Simulation summary

Within r2SCAN, the C_As–V_As complex in zinc-blende GaAs [#216] (net spin 1 μB at charge -1 and 0 μB at charge -2) (remark: one charge is never the lowest (negative U); the pair isn't bound at some charges; one vibration describes it poorly; the carrier changes its orbital on the way; such barriers missed their lab check, and real ones can be far lower) is found to have a classical barrier for electron capture at charge state -1 (configuration-coordinate diagram) of 0.17 eV, an electron capture barrier from Marcus theory (initial charge state -1) of 0.11 eV and a Marcus activation energy for hole capture by the defect in charge state -2 of 0.10 eV. Within r2SCAN, the O_i–O_i complex in indium gallium zinc oxide InGaZnO4 [#10] (with its cations ordered, net spin 1 μB at charge +1 and 0 μB at charge 0) (remark: one charge is never the lowest (negative U); the pair isn't bound at some charges; one vibration describes it poorly; one charge would lose its carrier to a band; such barriers missed their lab check, and real ones can be far lower) is found to have a classical barrier for electron capture at charge state +1 (configuration-coordinate diagram) of 0.22 eV. Within HISS, interstitial O in HfZrO4 [Pc] (net spin 0 μB at charge +2 and 1 μB at charge +1, in a metastable form at charge +1) (remark: a lower electronic state was found; one charge is never the lowest (negative U); the carrier changes its orbital on the way; the host also self-traps holes; such barriers missed their lab check, and real ones can be far lower) is found to have a classical barrier to hole trapping by the defect in charge state +1, from configuration-coordinate curves of 0.18 eV and a Marcus activation energy for hole capture by the defect in charge state +1 of 0.15 eV. C_Al in wurtzite AlN [#186] (net spin 1 μB at charge -2 and 0 μB at charge -3, in a metastable form at charge -3) was studied in HSE06 (remark: it has rearranged away from the named sites; one charge is never the lowest (negative U); one vibration describes it poorly; such barriers missed their lab check, and real ones can be far lower), where its classical barrier for electron capture at charge state -2 (configuration-coordinate diagram) equals 0.87 eV, its electron capture barrier from Marcus theory (initial charge state -2) equals 0.22 eV and its Marcus activation energy for hole capture by the defect in charge state -3 equals 2.05 eV.